{"compound": "Cu2VO5", "space_group": "P-1", "method": "r²SCAN", "crystallographic density D_x [g/cc]": 4.89, "decomposition energy (negative if stable) [meV per atom]": 65, "cohesive energy E_c [eV atom⁻¹]": 4.76}
{"compound": "Ga2BiO5", "space_group": "P4/nmm", "method": "r2SCAN+rVV10", "crystallographic density D_x [g/cc]": 7.53, "decomposition energy (negative if stable) [meV per atom]": 281, "cohesive energy E_c [eV atom⁻¹]": 4.36, "electronic DOS g(E_F) [per eV per atom]": 0.30}
{"compound": "VTiO4", "space_group": "P21", "method": "r2SCAN+U", "crystallographic density D_x [g/cc]": 4.44, "decomposition energy (negative if stable) [meV per atom]": 20}
{"compound": "Sn2Ga2O5", "space_group": "C2/c", "method": "r2SCAN+rVV10", "crystallographic density D_x [g/cc]": 6.11, "decomposition energy (negative if stable) [meV per atom]": 39, "cohesive energy E_c [eV atom⁻¹]": 4.83}
{"compound": "PBrO4", "space_group": "I-4", "method": "r²SCAN", "crystallographic density D_x [g/cc]": 3.83, "decomposition energy (negative if stable) [meV per atom]": 190, "cohesive energy E_c [eV atom⁻¹]": 3.73}
{"compound": "Co4Mn2SiAs", "space_group": "P21/m", "method": "r²SCAN", "crystallographic density D_x [g/cc]": 7.60, "decomposition energy (negative if stable) [meV per atom]": 239, "cohesive energy E_c [eV atom⁻¹]": 4.24, "electronic DOS g(E_F) [per eV per atom]": 0.58}
{"compound": "Li2NiMnP2O8", "space_group": "P21/m", "method": "r2SCAN+U", "crystallographic density D_x [g/cc]": 3.66, "decomposition energy (negative if stable) [meV per atom]": 4}
{"compound": "Co2YLuC2", "space_group": "P-4m2", "method": "r²SCAN", "crystallographic density D_x [g/cc]": 7.61, "decomposition energy (negative if stable) [meV per atom]": 2, "cohesive energy E_c [eV atom⁻¹]": 5.90, "electronic DOS g(E_F) [per eV per atom]": 0.50}
{"compound": "MoFeO4", "space_group": "Pnc2", "method": "r2SCAN+U", "crystallographic density D_x [g/cc]": 5.56, "decomposition energy (negative if stable) [meV per atom]": 41, "expt.": "MoFeO4 (β (MnMoO4 type, monoclinic), C2/m): density 4.368 g/cm³ (X-ray density)"}
{"compound": "Zn3CdCoY", "space_group": "R3m", "method": "r²SCAN", "crystallographic density D_x [g/cc]": 7.79, "cohesive energy E_c [eV atom⁻¹]": 2.60, "electronic DOS g(E_F) [per eV per atom]": 0.163}
{"compound": "rock-salt CrSe", "space_group": "Fm-3m", "method": "r²SCAN", "crystallographic density D_x [g/cc]": 5.78, "decomposition energy (negative if stable) [meV per atom]": 29, "cohesive energy E_c [eV atom⁻¹]": 3.70, "electronic DOS g(E_F) [per eV per atom]": 0.39, "expt.": "CrSe (P63/mmc): density 6.1 g/cm³"}
{"compound": "ordered Ga0.5Al1.5Te3", "space_group": "C2/m", "system": "no spin", "method": "r2SCAN+rVV10", "crystallographic density D_x [g/cc]": 4.94, "cohesive energy E_c [eV atom⁻¹]": 3.37}
{"compound": "MnNb", "space_group": "Pm-3m", "method": "r²SCAN", "crystallographic density D_x [g/cc]": 8.64, "cohesive energy E_c [eV atom⁻¹]": 4.81, "electronic DOS g(E_F) [per eV per atom]": 0.30}
{"compound": "GaIn2Mg", "space_group": "Cmc21", "method": "r²SCAN", "crystallographic density D_x [g/cc]": 5.88, "decomposition energy (negative if stable) [meV per atom]": 72, "cohesive energy E_c [eV atom⁻¹]": 2.37, "electronic DOS g(E_F) [per eV per atom]": 0.35}
{"compound": "Zr3Mo2Co2Si2", "space_group": "Amm2", "method": "r²SCAN", "crystallographic density D_x [g/cc]": 7.25, "decomposition energy (negative if stable) [meV per atom]": 120, "cohesive energy E_c [eV atom⁻¹]": 5.71, "electronic DOS g(E_F) [per eV per atom]": 0.48}
{"compound": "ordered In0.25Al0.75N", "space_group": "Cm", "method": "r²SCAN", "crystallographic density D_x [g/cc]": 4.51, "decomposition energy (negative if stable) [meV per atom]": 86, "cohesive energy E_c [eV atom⁻¹]": 5.21}